Relaxed structures from a DFT study of In on Ga's site at the Ga core of the 30° Shockley partial in GaP (F-43m)

They can include metastable forms and reference structures, such as a clean host or a free molecule. Learned potentials proposed many of the starting structures, and made any amorphous part.

The defect in the dipole's cell (Ga287InP288, charge -2), relaxed in r2SCAN:
576
Lattice="20.6184 -18.908 0.9328 19.5518 18.908 -0.8187 0 0 15.4207" pbc="T T T"
P 12.013 9.035 -0.344
Ga 27.624 9.841 -0.27
P 16.532 5.889 -0.178
Ga 25.441 6.678 -0.192
P 18.74 9.031 -0.155
P 25.414 9.033 -0.195
Ga 14.258 9.809 -0.221
P 14.287 12.174 -0.191
P 21.073 2.743 -0.068
Ga 16.591 3.529 -0.117
Ga 23.286 3.533 -0.09
P 23.224 5.89 -0.142
Ga 18.761 6.671 -0.144
Ga 20.968 9.817 -0.147
P 20.973 12.176 -0.111
Ga 16.527 12.962 -0.121
Ga 23.197 12.966 -0.135
P 23.22 15.323 -0.06
Ga 14.61 0.378 0.031
Ga 21.194 0.385 0.043
P 16.587 15.323 -0.037
Ga 18.826 16.128 -0.009
P 12.453 -0.449 0.073
Ga 25.816 -2.753 0.234
Ga 12.492 -2.809 0.262
P 28.164 -6.676 0.391
P 30.419 -3.457 0.396
Ga 10.326 -6.06 0.451
Ga 30.406 -5.844 0.485
P 10.348 -3.752 0.456
P 8.073 -6.73 0.58
Ga 5.881 -2.779 0.706
Ga 32.691 -2.706 0.826
P 5.924 -0.411 0.887
Ga 3.772 0.412 0.953
P 39.615 -0.412 1.074
Ga 37.434 0.397 1.131
P 32.867 -0.356 1.219
P 4.061 2.767 1.169
Ga 6.345 3.511 1.248
P 6.389 5.886 1.332
Ga 33.166 3.604 1.447
P 33.201 5.952 1.488
Ga 8.643 6.647 1.498
P 9.218 -0.62 1.629
P 10.987 2.681 1.616
P 30.95 2.893 1.616
Ga 28.75 6.751 1.625
P 28.742 9.088 1.641
Ga 10.893 9.851 1.558
Ga 13.211 3.514 1.725
P 13.161 5.882 1.654
P 26.556 5.907 1.731
Ga 15.398 6.667 1.737
P 15.387 9.031 1.718
Ga 24.304 9.821 1.741
P 17.728 2.746 1.833
P 24.399 2.748 1.846
Ga 19.947 3.531 1.847
Ga 26.607 3.545 1.785
P 19.886 5.89 1.791
Ga 22.109 6.675 1.785
P 22.083 9.032 1.777
Ga 17.622 9.815 1.771
P 17.638 12.177 1.807
P 24.303 12.175 1.774
Ga 19.869 12.967 1.827
P 28.881 -0.391 1.893
P 19.914 15.326 1.907
Ga 22.141 16.132 1.891
P 15.688 -0.406 1.992
P 22.31 -0.405 1.985
Ga 11.321 0.345 1.956
Ga 17.879 0.389 1.971
Ga 24.514 0.388 1.953
P 18.007 -16.141 2.126
Ga 20.23 -15.342 2.098
P 20.231 -3.546 2.111
Ga 15.786 -2.764 2.118
Ga 22.451 -2.762 2.114
P 20.295 -12.98 2.17
Ga 15.865 -12.181 2.226
Ga 22.528 -12.196 2.183
P 22.549 -9.833 2.207
Ga 18.088 -9.044 2.207
P 18.067 -6.687 2.192
P 24.776 -6.692 2.224
Ga 20.288 -5.904 2.175
P 13.592 -3.573 2.196
P 26.968 -3.538 2.202
Ga 29.199 -2.711 2.245
Ga 30.937 0.632 2.238
P 15.868 -9.826 2.251
Ga 24.786 -9.056 2.254
Ga 13.623 -5.926 2.251
Ga 27.012 -5.901 2.292
Ga 9.216 -2.9 2.327
P 29.279 -9.873 2.392
Ga 11.431 -9.095 2.364
P 11.429 -6.764 2.377
P 31.532 -6.673 2.445
Ga 6.968 -5.94 2.526
P 6.981 -3.595 2.587
Ga 33.785 -5.917 2.653
P 33.837 -3.552 2.736
Ga 36.104 -2.781 2.831
Ga 7.241 0.331 2.755
P 2.688 -0.408 2.858
Ga 0.514 0.403 2.915
P 36.333 -0.421 3.036
Ga 34.142 0.359 3.124
P 7.515 2.683 3.163
P 34.248 2.749 3.33
Ga 32.094 6.736 3.436
Ga 9.795 3.429 3.485
P 9.777 5.828 3.453
P 29.855 6.029 3.547
P 12.017 9.04 3.511
Ga 29.884 3.705 3.555
Ga 12.013 6.657 3.557
Ga 14.259 9.823 3.633
Ga 27.63 9.853 3.585
P 14.364 2.74 3.692
P 27.725 2.762 3.703
Ga 16.588 3.529 3.741
P 16.534 5.89 3.679
P 23.226 5.894 3.713
Ga 18.763 6.672 3.713
Ga 25.442 6.69 3.662
P 18.744 9.032 3.701
P 25.417 9.045 3.66
Ga 20.972 9.82 3.709
P 14.281 12.192 3.66
P 20.982 12.179 3.742
Ga 16.525 12.968 3.737
Ga 23.207 12.975 3.716
Ga 27.799 0.378 3.835
P 21.068 2.745 3.788
Ga 23.281 3.535 3.766
P 16.581 15.33 3.826
P 23.248 15.332 3.784
P 12.352 -0.42 3.944
P 18.982 -0.4 3.918
P 25.604 -0.403 3.908
Ga 14.537 0.383 3.885
Ga 21.187 0.386 3.898
Ga 18.824 16.131 3.851
P 21.33 -16.137 4.016
Ga 23.576 -15.343 4.034
Ga 19.103 -2.758 4.027
Ga 16.903 -15.349 4.07
P 16.962 -12.985 4.137
P 23.642 -12.98 4.11
Ga 19.185 -12.196 4.106
P 19.2 -9.834 4.131
Ga 21.428 -9.05 4.131
P 21.412 -6.69 4.111
Ga 16.946 -5.901 4.119
Ga 23.642 -5.909 4.136
P 16.892 -3.544 4.059
P 23.586 -3.549 4.063
Ga 12.456 -2.778 4.104
Ga 25.814 -2.754 4.096
Ga 25.893 -12.216 4.181
P 25.918 -9.842 4.192
Ga 14.755 -9.042 4.189
P 14.732 -6.689 4.181
P 28.171 -6.671 4.244
P 30.439 -3.447 4.242
P 12.54 -9.829 4.286
Ga 28.162 -9.053 4.294
Ga 10.302 -5.951 4.289
Ga 30.412 -5.838 4.335
P 10.28 -3.615 4.279
P 8.075 -6.713 4.433
Ga 5.916 -2.757 4.553
Ga 32.731 -2.737 4.669
P 6.035 -0.396 4.681
Ga 31.007 0.628 4.722
Ga 3.856 0.395 4.758
P 39.59 -0.408 4.947
Ga 37.391 0.394 5.005
P 4.081 2.758 5.011
P 33.056 -0.415 5.068
Ga 6.365 3.493 5.087
P 6.398 5.877 5.174
Ga 33.185 3.61 5.278
P 33.209 5.957 5.336
Ga 8.648 6.649 5.346
P 30.987 2.874 5.428
Ga 10.894 9.854 5.413
P 9.084 -0.548 5.55
P 10.979 2.689 5.483
P 13.161 5.886 5.512
Ga 28.751 6.759 5.495
P 28.739 9.1 5.503
Ga 13.198 3.516 5.585
Ga 26.602 3.553 5.617
P 19.885 5.889 5.649
P 26.555 5.915 5.584
Ga 15.397 6.67 5.59
Ga 22.107 6.676 5.641
P 15.389 9.035 5.569
P 22.083 9.034 5.633
Ga 17.625 9.818 5.625
Ga 24.304 9.825 5.598
P 24.302 12.178 5.63
P 29.064 -0.34 5.733
P 17.722 2.746 5.692
P 24.396 2.751 5.698
Ga 19.942 3.529 5.705
P 17.646 12.179 5.658
Ga 19.879 12.971 5.679
Ga 22.17 16.137 5.738
P 22.296 -0.406 5.841
Ga 11.168 0.336 5.849
Ga 17.842 0.388 5.825
Ga 24.494 0.391 5.816
P 19.935 15.331 5.755
P 15.633 -0.397 5.851
P 17.999 -16.144 5.982
Ga 20.228 -15.346 5.954
P 20.295 -12.983 6.025
Ga 22.529 -12.196 6.039
P 18.065 -6.685 6.046
Ga 20.287 -5.903 6.031
P 20.227 -3.546 5.967
Ga 15.757 -2.754 5.975
Ga 22.447 -2.762 5.969
Ga 15.869 -12.176 6.079
P 15.87 -9.822 6.106
P 22.553 -9.832 6.061
Ga 24.791 -9.05 6.106
Ga 18.089 -9.042 6.062
P 24.786 -6.684 6.076
Ga 13.603 -5.9 6.107
Ga 27.025 -5.887 6.145
P 13.553 -3.546 6.051
P 26.995 -3.519 6.053
Ga 29.233 -2.677 6.091
P 29.281 -9.872 6.244
Ga 11.412 -9.038 6.22
P 11.391 -6.688 6.231
Ga 9.169 -2.754 6.211
P 31.531 -6.67 6.301
Ga 6.964 -5.929 6.379
P 6.979 -3.593 6.443
Ga 33.784 -5.916 6.516
P 33.831 -3.551 6.611
Ga 7.268 0.36 6.645
Ga 36.094 -2.77 6.695
P 2.768 -0.403 6.692
Ga 0.575 0.399 6.752
P 36.28 -0.406 6.923
Ga 34.077 0.417 7.029
P 7.492 2.716 7.035
P 34.239 2.783 7.19
Ga 9.773 3.448 7.334
P 9.774 5.842 7.31
Ga 32.089 6.733 7.28
Ga 29.887 3.611 7.378
P 29.869 5.965 7.385
Ga 12.011 6.66 7.414
P 12.018 9.043 7.367
Ga 27.626 9.872 7.44
P 27.707 2.777 7.544
P 16.529 5.891 7.535
Ga 25.442 6.689 7.519
P 25.417 9.047 7.516
Ga 14.262 9.817 7.486
P 14.291 12.182 7.51
Ga 27.863 0.421 7.616
P 14.353 2.741 7.551
P 21.07 2.745 7.644
Ga 16.579 3.528 7.6
Ga 23.285 3.536 7.621
P 23.225 5.895 7.569
Ga 18.759 6.673 7.569
P 18.743 9.035 7.557
Ga 20.972 9.823 7.565
P 20.984 12.184 7.6
Ga 16.533 12.967 7.587
Ga 23.211 12.979 7.575
P 23.254 15.338 7.648
P 25.653 -0.393 7.727
P 16.597 15.327 7.67
Ga 18.841 16.13 7.698
P 12.284 -0.409 7.826
P 18.968 -0.401 7.764
Ga 14.486 0.384 7.766
Ga 21.175 0.386 7.75
P 21.344 -16.14 7.864
Ga 23.59 -15.35 7.876
Ga 16.906 -15.344 7.928
P 16.88 -3.544 7.907
P 23.595 -3.545 7.912
Ga 19.093 -2.759 7.879
Ga 25.824 -2.746 7.941
P 16.964 -12.981 7.992
P 23.649 -12.985 7.961
Ga 19.188 -12.195 7.961
Ga 25.898 -12.215 8.022
P 19.204 -9.833 7.984
P 25.919 -9.842 8.042
Ga 14.748 -9.04 8.039
Ga 21.432 -9.049 7.985
P 14.722 -6.685 8.027
P 21.417 -6.688 7.963
Ga 16.938 -5.9 7.969
Ga 23.647 -5.906 7.987
Ga 12.422 -2.759 7.978
P 12.53 -9.823 8.125
Ga 28.162 -9.054 8.146
P 28.17 -6.672 8.1
P 30.428 -3.451 8.101
Ga 10.27 -5.877 8.17
Ga 30.41 -5.84 8.192
P 10.222 -3.525 8.177
P 8.065 -6.696 8.292
Ga 5.931 -2.769 8.412
Ga 32.699 -2.712 8.531
P 6.101 -0.408 8.556
Ga 3.905 0.397 8.629
P 39.642 -0.411 8.777
Ga 37.453 0.397 8.824
P 32.895 -0.364 8.913
P 4.081 2.764 8.869
Ga 6.347 3.535 8.94
P 6.391 5.905 9.031
Ga 33.166 3.603 9.148
P 33.202 5.952 9.186
Ga 8.646 6.656 9.205
P 10.952 2.686 9.333
P 30.949 2.9 9.308
Ga 28.755 6.753 9.318
P 28.741 9.095 9.342
Ga 10.895 9.856 9.27
Ga 13.183 3.504 9.444
P 13.154 5.878 9.37
P 26.56 5.907 9.437
Ga 15.391 6.667 9.448
P 15.385 9.033 9.428
P 17.72 2.745 9.546
Ga 26.616 3.543 9.491
P 19.884 5.889 9.503
Ga 22.107 6.675 9.496
P 22.082 9.034 9.489
Ga 17.621 9.819 9.482
Ga 24.304 9.825 9.454
P 17.641 12.182 9.517
P 24.303 12.179 9.49
Ga 19.875 12.973 9.536
P 28.88 -0.392 9.58
Ga 24.521 0.389 9.642
P 24.405 2.75 9.551
Ga 19.94 3.529 9.558
P 19.93 15.334 9.616
Ga 22.166 16.139 9.598
P 15.637 -0.401 9.701
P 22.315 -0.405 9.678
Ga 11.114 0.338 9.746
Ga 17.841 0.386 9.675
P 18.012 -16.142 9.832
Ga 20.239 -15.346 9.804
P 20.231 -3.546 9.813
Ga 15.753 -2.757 9.827
Ga 22.452 -2.762 9.817
Ga 30.952 0.624 9.84
P 20.3 -12.984 9.877
Ga 15.865 -12.18 9.932
Ga 22.534 -12.199 9.89
P 22.553 -9.836 9.915
Ga 18.089 -9.044 9.913
P 18.066 -6.687 9.893
P 24.78 -6.692 9.931
Ga 20.288 -5.904 9.88
P 13.549 -3.549 9.904
P 26.973 -3.536 9.909
P 15.869 -9.825 9.953
Ga 24.79 -9.057 9.959
Ga 13.602 -5.901 9.96
Ga 27.016 -5.9 10.001
Ga 29.206 -2.71 9.951
P 29.281 -9.867 10.101
Ga 11.412 -9.038 10.061
P 11.389 -6.688 10.075
P 31.533 -6.669 10.156
Ga 6.967 -5.93 10.247
Ga 9.174 -2.752 10.192
P 6.981 -3.591 10.319
Ga 33.79 -5.924 10.359
P 33.847 -3.565 10.437
Ga 36.111 -2.779 10.537
Ga 7.202 0.384 10.527
P 2.772 -0.399 10.551
Ga 0.568 0.398 10.613
P 36.361 -0.42 10.726
P 9.265 -0.53 10.817
Ga 34.174 0.359 10.81
P 7.457 2.737 10.882
P 34.242 2.75 11.037
Ga 32.096 6.736 11.127
Ga 9.748 3.434 11.186
P 9.767 5.833 11.169
P 29.854 6.036 11.243
P 12.014 9.038 11.223
Ga 29.883 3.713 11.254
Ga 12.004 6.653 11.27
Ga 14.256 9.82 11.344
Ga 27.631 9.843 11.295
P 14.354 2.725 11.406
P 27.73 2.755 11.413
P 16.528 5.886 11.39
P 23.228 5.891 11.421
Ga 18.758 6.67 11.423
Ga 25.445 6.685 11.37
P 18.741 9.031 11.411
P 25.417 9.04 11.37
Ga 20.969 9.82 11.419
P 14.28 12.189 11.372
Ga 16.523 12.97 11.447
Ga 23.205 12.975 11.431
Ga 27.782 0.367 11.529
P 21.072 2.743 11.494
Ga 16.577 3.524 11.454
Ga 23.285 3.532 11.472
P 20.979 12.18 11.455
P 16.579 15.332 11.536
P 23.244 15.334 11.509
P 18.993 -0.402 11.604
P 25.589 -0.41 11.604
Ga 14.533 0.365 11.639
Ga 21.197 0.385 11.593
Ga 18.823 16.132 11.556
P 21.339 -16.14 11.723
Ga 23.584 -15.351 11.735
Ga 19.104 -2.759 11.727
P 12.343 -0.422 11.704
Ga 16.901 -15.351 11.777
P 16.964 -12.985 11.843
P 23.646 -12.985 11.818
Ga 19.187 -12.198 11.811
P 19.201 -9.836 11.837
Ga 21.429 -9.053 11.838
P 21.411 -6.692 11.816
Ga 16.947 -5.903 11.819
Ga 23.641 -5.914 11.843
P 23.584 -3.554 11.768
P 16.894 -3.547 11.751
Ga 12.446 -2.773 11.849
Ga 25.811 -2.762 11.802
Ga 25.892 -12.208 11.884
P 25.917 -9.837 11.901
Ga 14.756 -9.043 11.888
P 14.734 -6.692 11.872
P 12.54 -9.829 11.962
Ga 28.162 -9.052 12.003
P 28.17 -6.671 11.956
Ga 30.412 -5.833 12.047
P 30.44 -3.44 11.959
Ga 10.3 -5.953 12.052
P 10.269 -3.621 12.08
P 8.074 -6.722 12.15
Ga 5.916 -2.767 12.274
Ga 32.755 -2.778 12.382
P 6.043 -0.4 12.438
In 31.02 0.589 12.448
Ga 3.861 0.4 12.515
P 39.6 -0.405 12.637
Ga 37.396 0.394 12.707
P 4.069 2.766 12.732
P 33.224 -0.496 12.778
Ga 6.335 3.537 12.8
P 6.386 5.905 12.893
Ga 33.199 3.635 12.991
P 33.22 5.976 13.036
Ga 8.642 6.653 13.06
Ga 10.892 9.853 13.124
P 10.931 2.649 13.19
P 30.984 2.99 13.17
P 13.146 5.859 13.223
Ga 28.752 6.743 13.204
P 28.743 9.082 13.211
Ga 13.177 3.48 13.294
Ga 26.604 3.544 13.327
P 26.555 5.905 13.293
Ga 15.385 6.656 13.301
Ga 22.109 6.672 13.349
P 15.381 9.024 13.281
P 22.08 9.029 13.342
Ga 17.617 9.811 13.335
Ga 24.301 9.814 13.308
P 24.294 12.167 13.344
P 17.731 2.744 13.397
P 24.397 2.747 13.407
Ga 19.949 3.53 13.412
P 19.887 5.888 13.356
P 17.637 12.173 13.369
Ga 19.869 12.967 13.389
P 15.711 -0.412 13.545
P 22.299 -0.408 13.545
P 28.937 -0.4 13.485
Ga 17.895 0.388 13.526
Ga 24.497 0.387 13.523
P 19.918 15.328 13.468
Ga 22.146 16.135 13.452
Ga 11.14 0.305 13.629
P 17.998 -16.143 13.69
Ga 20.228 -15.348 13.66
P 20.293 -12.985 13.733
Ga 22.528 -12.2 13.746
P 18.068 -6.684 13.749
Ga 20.289 -5.904 13.737
P 13.592 -3.578 13.75
P 20.23 -3.546 13.669
Ga 15.787 -2.768 13.68
Ga 22.449 -2.764 13.675
Ga 15.879 -12.167 13.784
P 15.875 -9.817 13.808
P 22.548 -9.837 13.771
Ga 24.785 -9.059 13.818
Ga 18.094 -9.039 13.768
P 24.775 -6.695 13.788
Ga 13.626 -5.93 13.813
P 26.971 -3.545 13.765
Ga 29.205 -2.717 13.812
Ga 11.432 -9.101 13.916
P 11.432 -6.772 13.924
Ga 27.011 -5.906 13.856
P 29.278 -9.869 13.958
P 31.528 -6.671 14.013
Ga 6.959 -5.958 14.096
Ga 9.18 -2.902 14.068
Ga 33.783 -5.929 14.236
P 6.956 -3.617 14.176
P 33.832 -3.57 14.338
Ga 36.089 -2.77 14.409
P 2.719 -0.403 14.408
Ga 7.068 0.38 14.428
Ga 0.536 0.402 14.461
P 36.295 -0.406 14.643
P 7.457 2.72 14.738
P 9.157 -0.615 14.757
Ga 34.095 0.419 14.769
P 34.238 2.788 14.903
Ga 9.76 3.433 15.047
P 9.765 5.829 15.023
Ga 32.096 6.713 14.992
Ga 29.872 3.631 15.125
P 29.864 5.978 15.114
Ga 12.005 6.651 15.122
P 14.37 2.73 15.254
P 27.7 2.774 15.263
Ga 27.826 0.418 15.368
P 18.995 -0.403 15.477
P 25.627 -0.399 15.456
P 21.331 -16.138 15.579
Ga 16.907 -15.343 15.639
Ga 23.575 -15.344 15.595
P 16.902 -3.552 15.617
P 23.587 -3.548 15.625
Ga 19.11 -2.761 15.589
P 16.962 -12.979 15.702
P 23.641 -12.982 15.675
Ga 19.186 -12.194 15.67
Ga 25.89 -12.215 15.748
P 19.201 -9.832 15.695
Ga 14.757 -9.054 15.75
Ga 21.429 -9.05 15.695
P 14.74 -6.701 15.738
P 21.411 -6.689 15.674
Ga 16.952 -5.908 15.681
Ga 23.642 -5.909 15.7
P 12.543 -9.852 15.836
P 25.914 -9.843 15.76
Ga 28.159 -9.057 15.861
